{"compound": "tetragonal AgCuHgGeS4", "space_group": "I-4, tetragonal", "system": "-2% uniaxial strain along [100]", "method": "r2SCAN", "ΔE vs. the undeformed cell [meV/atom]": 1.062, "uniaxial normal stress (compression negative) [GPa]": -0.773}
{"compound": "tetragonal BaSr2Ti3O9", "space_group": "P4/mmm, tetragonal", "system": "+2% biaxial strain in the (100) plane", "method": "LDA+U", "ΔE vs. the undeformed cell [meV/atom]": 11.58, "mean in-plane stress σ∥ (positive = tensile) [GPa]": 7.389}
{"compound": "trigonal MgCdHg2Se4", "space_group": "P3m1, trigonal", "system": "-3% biaxial strain in the (0001) plane", "method": "PET-OMAD-S (machine-learned potential)", "ΔE vs. the undeformed cell [meV/atom]": 12.37, "mean in-plane stress σ∥ (positive = tensile) [GPa]": -2.383}
{"compound": "tetragonal Ba2GaNbO6", "space_group": "P4/mmm, tetragonal", "system": "-2.4% uniaxial strain along [100]", "method": "r2SCAN+D3(BJ)-ATM", "ΔE vs. the undeformed cell [meV/atom]": 6.603, "uniaxial normal stress (compression negative) [GPa]": -6.852}
{"compound": "Sr4In2Zn6Sn3Ge5", "space_group": "Fmm2", "system": "-0.75% biaxial strain in the (001) plane", "method": "PET-OMat-S (machine-learned potential)", "ΔE vs. the undeformed cell [meV/atom]": 0.570, "mean in-plane stress σ∥ (positive = tensile) [GPa]": -0.497}
{"compound": "hexagonal Y2Co6Al3B", "space_group": "P-6m2, hexagonal", "system": "-3% uniaxial strain along [0001], other dimensions held", "method": "MACE-MPA-0 (machine-learned potential)", "ΔE vs. the undeformed cell [meV/atom]": 9.335, "uniaxial normal stress (compression negative) [GPa]": -7.346}
{"compound": "hexagonal CaMgGe", "space_group": "P-62m, hexagonal", "system": "+2.4% uniaxial strain along [0001], other dimensions held", "method": "PET-OMat-S (machine-learned potential)", "ΔE vs. the undeformed cell [meV/atom]": 3.480, "uniaxial normal stress (compression negative) [GPa]": 1.938}
{"compound": "cubic Y2Si2O7 (yttrium pyrosilicate)", "space_group": "Fd-3m, cubic", "system": "-1% uniaxial strain along [110]", "method": "r2SCAN", "ΔE vs. the undeformed cell [meV/atom]": 1.260, "uniaxial normal stress (compression negative) [GPa]": -3.688}
{"compound": "Ba2Au3In4Ga", "space_group": "P-4m2", "system": "-0.5% biaxial strain in the (100) plane", "method": "r2SCAN", "remark": "doubtful", "ΔE vs. the undeformed cell [meV/atom]": 0.474}
{"compound": "ZrSnSe4", "system": "2D slab, +1% biaxial strain in its plane", "method": "PET-MAD-S 1.6 (machine-learned potential)", "ΔE vs. the undeformed cell [meV/atom]": 1.994, "avg. in-plane σ2D (tension > 0) [N/m]": 0.736}
{"compound": "cubic CsRbNaYCl6", "space_group": "F-43m, cubic", "system": "-2.4% biaxial strain in the (001) plane", "method": "PBEsol", "ΔE vs. the undeformed cell [meV/atom]": 6.539, "mean in-plane stress σ∥ (positive = tensile) [GPa]": -1.443}
{"compound": "tetragonal YSc2Pd3", "space_group": "P4/mmm, tetragonal", "system": "-0.8% biaxial strain in the (001) plane", "method": "PBEsol", "remark": "doubtful", "ΔE vs. the undeformed cell [meV/atom]": 1.512}
{"compound": "monoclinic HfTa2W8", "space_group": "C2/m, monoclinic", "system": "-0.75% uniaxial strain along [001]", "method": "PET-OMat-S (machine-learned potential)", "ΔE vs. the undeformed cell [meV/atom]": 0.694, "uniaxial normal stress (compression negative) [GPa]": -1.813}
{"compound": "CsCl-type iron monoaluminide", "system": "+4.5% shear strain between [001] and [110]", "method": "MACE-MPA-0 (machine-learned potential)", "ΔE vs. the undeformed cell [meV/atom]": 10.50, "shear stress τ [GPa]": 6.426}
{"compound": "tetragonal Co3Al4", "space_group": "I4/mmm, tetragonal", "system": "+1.5% biaxial strain in the (001) plane, other dimensions held", "method": "r2SCAN", "remark": "doubtful", "ΔE vs. the undeformed cell [meV/atom]": 5.457, "mean in-plane stress σ∥ (positive = tensile) [GPa]": 4.578}
{"compound": "orthorhombic BaCuSO", "space_group": "Pmmm, orthorhombic", "system": "-0.75% uniaxial strain along [001]", "method": "MACE-MPA-0 (machine-learned potential)", "ΔE vs. the undeformed cell [meV/atom]": 0.213, "uniaxial normal stress (compression negative) [GPa]": -0.440}